We ran HSE06 on Sn<sub>3</sub>Np (space group Pm-3m) ((001) plane strained biaxially by +4.5%, remaining dimensions unchanged) and found that its DOS within ~0.4 eV of E<sub>F</sub> is 0.514 states/eV per atom and its maximum local spin moment is 3.960 Bohr magnetons. Measurements on unstrained Sn3Np (AuCu3 type, Pm-3m) find an ordered moment of 0.3 μB (for Np, Mössbauer resonance).
We ran PBEsol on Nb2MnSe4 (space group C2/m) (spins alternating (110) planes) and found that its DOS within ~0.4 eV of E<sub>F</sub> is 0.481 states/eV per atom, its maximum local spin moment is 3.631 Bohr magnetons and its energy referenced to the solution from a ferromagnetic initial guess is -34.62 meV per Mn atom.
When Cu<sub>6</sub>Ni<sub>5</sub>Mn (space group Immm) (3 GPa) is calculated with SOGGA11, the DOS within ~0.4 eV of E<sub>F</sub> is 1.067 states/eV per atom, the spin polarization around the Fermi energy is -11.34 % and the maximum local spin moment is 3.282 Bohr magnetons.
When PtTiGe (space group P4/nmm) is calculated with PBEsol, the DOS within ~0.4 eV of E<sub>F</sub> is 0.384 states/eV per atom and the relative energy E<sub>rel</sub> (reference: F-43m ordering) is 336.7 meV atom⁻¹.
When Ni<sub>5</sub>Co<sub>3</sub>B<sub>8</sub> (space group Cm) is calculated with OFR2 (remark: doubtful: the average over energy may be far from the value at the Fermi level itself, and can even change the other way), the DOS within ~0.4 eV of E<sub>F</sub> is 0.485 states/eV per atom.
We ran PBEsol on In<sub>2</sub>Ni<sub>5</sub> (space group Cccm) and found that its DOS within ~0.4 eV of E<sub>F</sub> is 1.012 states/eV per atom.
When Co<sub>6</sub>Nb<sub>7</sub> (space group R-3m) (4 GPa) is calculated with BEEF-vdW, the DOS within ~0.4 eV of E<sub>F</sub> is 1.074 states/eV per atom.
We ran LAK on Al<sub>5</sub>NbTi<sub>6</sub> (space group P2/m) (applied [100]–[010] shear of +4.5%) and found that its DOS within ~0.4 eV of E<sub>F</sub> is 0.748 states/eV per atom.
When La<sub>2</sub>SbSe (space group P4/mmm) is calculated with TM, the DOS within ~0.4 eV of E<sub>F</sub> is 0.444 states/eV per atom.
We ran PBEsol on UMo4Al8 (space group I4/mmm) and found that its DOS within ~0.4 eV of E<sub>F</sub> is 1.001 states/eV per atom, its spin polarization around the Fermi energy is 32.18 % and its maximum local spin moment is 1.686 Bohr magnetons.
We ran r2SCAN on CrMo<sub>5</sub>N<sub>6</sub> (space group C2/m) and found that its DOS within ~0.4 eV of E<sub>F</sub> is 0.492 states/eV per atom, its spin polarization around the Fermi energy is 6.93 % and its maximum local spin moment is 2.549 Bohr magnetons.
When Mo<sub>3</sub>NbSe<sub>7</sub>Te (space group P3m1) is calculated with r2SCAN, the DOS within ~0.4 eV of E<sub>F</sub> is 0.248 states/eV per atom.
When AlNi<sub>12</sub>P<sub>3</sub> (space group P4/mmm) is calculated with HSE06, the DOS within ~0.4 eV of E<sub>F</sub> is 0.399 states/eV per atom.
When Ni<sub>4</sub>MnGe<sub>6</sub> (space group I-42m) is calculated with HSE06, the DOS within ~0.4 eV of E<sub>F</sub> is 0.323 states/eV per atom, the spin polarization around the Fermi energy is -12.44 % and the maximum local spin moment is 4.481 Bohr magnetons.
We ran r2SCAN on Rh4Pt6Ni2CuAu3 (space group P1) and found that its DOS within ~0.4 eV of E<sub>F</sub> is 0.923 states/eV per atom, its spin polarization around the Fermi energy is -17.24 % and its maximum local spin moment is 1.014 Bohr magnetons.
We ran AM05 on Al<sub>5</sub>GaIr<sub>6</sub> (space group Cmmm) and found that its DOS within ~0.4 eV of E<sub>F</sub> is 0.369 states/eV per atom.